We ran ωB97M-V/SMD//B3LYP-D4 on the cleavage of the Si–N bond of the silicon nitride cluster model Si(NH₂)₂F-NHSiH₃ by H₃PO₄ in aqueous solution (microsolvated by 6 extra waters, 1 mol/L etchant, associative route) (remark: this method missed its lab check) and found that its Gibbs energy of the third intermediate relative to the separated reactants (adduct, 25 °C) is -43.9 kJ/mol, its Gibbs energy of the fourth transition state relative to the separated reactants (H transfer, 25 °C) is -41.6 kJ/mol, its Gibbs energy of the fourth intermediate relative to the separated reactants (adduct, 25 °C) is -56.3 kJ/mol, its Gibbs energy of the fifth intermediate relative to the separated reactants (adduct, 25 °C) is -94.6 kJ/mol, its Gibbs energy of the sixth transition state relative to the separated reactants (Si-N breaks, 25 °C) is -63.8 kJ/mol and its Gibbs energy of the product complex relative to the separated reactants (25 °C) is -84.6 kJ/mol.
When Mg substituting for Co at the coincidence interface of Si-terminated CoSi₂(111) with two sheets of graphene (solute density one per 1.10 nm², 3:7 coincidence cell, 10.9° rotation, graphene strained by 0.1% and 0.1%) is calculated with r2SCAN+rVV10 (remark: not checked against measurements; an idealized interface, with no sites tried inside the graphene), the free-surface segregation energy from its most stable form, off the lattice sites beside an empty Co site, in bulk CoSi2 (negative if bound) (solute on the graphene fracture surface) is -0.31 eV.
When the aqueous cleavage of the Si-P bond of SiH2(OH)-PH2 (a cluster model of phosphorus-doped silicon) by NH2O⁻ (3 further explicit waters, etchant at 1 mol/L, associative path) is calculated with ωB97M-V/C-PCM//B3LYP-D4 (remark: this method missed its lab check), the Gibbs energy of the product complex relative to the separated reactants (25 °C) is -85.3 kJ/mol.
We ran ωB97X-D3(BJ) on the protolytic elimination of HF from WF₆ + PH₃ to form W(PH₂)F₅ in the gas phase and found that its activation entropy at 298 K and 1 bar (from separated reactants, singlet path) is -140.5 J/(mol K) and its zero-point contribution to the activation enthalpy (from separated reactants, singlet path) is 2.1 kJ/mol.
When antimony at the lanthanum position (Sb_{La}) in A-La₂O₃ (total magnetic moment 1 μB for q = -1 and 0 μB for q = -2, metastable configuration at q = -2) is calculated with HSE06 (remark: one charge is never the lowest (negative U); the host also self-traps holes; such barriers missed their lab check, and real ones can be far lower), the Marcus capture barrier (hole capture at charge -2) is 1.23 eV.
We ran ωB97M-V/SMD//B3LYP-D4 with no outer waters on aqueous-phase [Mg(C₂H₇O₇P₂)(H₂O)₄]+ (octahedral, singlet, ligand bound by 2 phosphoryl O, protonated at alcohol O and phosphoryl O ×3; ligand, in any protonation state: 1-hydroxyethane-1,1-diphosphonate) and found that its lowest Wiberg bond order from Mg to the ligand's phosphoryl O is 0.10, its highest Wiberg bond order from Mg to the ligand's phosphoryl O is 0.11 and its Wiberg bond order from Mg to water is 0.09.
We ran HSE06 on the yttrium-vacancy pair (Y_{Zr}–Va_{O}) in ordered Hf₀.₅Zr₀.₅O₂ [Pc] (O site, 1 Hf + 2 Zr neighbours at a mean 2.11 Å, net moment 1 μB at charge -2 and 0 μB at charge -3) (remark: one charge is never the lowest (negative U); the pair isn't bound at some charges; such energies were too low in their lab check) and found that its vertical photoionization energy (electron release from charge -3) is 1.29 eV.
When chromium at the hafnium position (Cr_{Hf}) in m-HfO₂ (defect conc. 1E20/cm3, q = -1, 3 unpaired e⁻, directional avg., excl. free-carrier scattering) is calculated with HSE06 (partly with r2SCAN force constants) + T-matrix and Boltzmann transport (remark: the same calculation in r2SCAN missed its lab check on dopants that give free carriers; leaves out scattering by the defect's spin or reorientation; the host's anharmonic force constants fit less well than usual), the lattice thermal conductivity at 300 K (with only the defect's mass change) is 12.4 W/(m K).